formula	case	functional	remark	valence band maximum below the vacuum level [eV]
PbGeSe$_2$	two-dimensional structure	HSE06	doubtful	5.24